Computed values

MgCdZn2Te4 (Cm) by PBE (remark: without LO-TO splitting) -> highest phonon wavenumber at q = 0 (without LO–TO splitting) 250 cm^-1
HfZr2S6, 2D form by PBEsol -> lattice parameter along the a axis 3.620 angstrom, unit-cell parameter b 18.80 angstrom, geometric thickness (center to center of the outermost atoms) 2.902 angstrom
orthorhombic ZrPtGe2(010) surface (Pmn21), film thickness 6.2 Å by PBE (remark: doubtful: it includes the strain energy of another functional's geometry) -> surface energy 1.1 J m-2
rhombohedral AgAl(11-20) surface (R-3m), film thickness 13.3 Å by r²SCAN+SOC -> N(E) within ~0.2 eV of EF 0.381 states/eV per atom
cubic SiGe2N4 (Fd-3m) by MACE-MPA-0 (machine-learned potential) -> average volume per atom 10 Å³ per atom
chalcopyrite CdSiAs2 (I-42d) by r2SCAN -> lattice parameter along the a axis 5.926 angstrom, length of lattice vector c 10.93 angstrom; vs observed: a = 5.884, c = 10.882 Å (chalcopyrite, 298 K)
orthorhombic ZrSnHf2Si4O16 (Immm) by SevenNet-l3i5 (machine-learned potential) -> formation enthalpy -2.7 eV atom⁻¹
WSe2, sheet by r2SCAN -> ionization energy 5.3 eV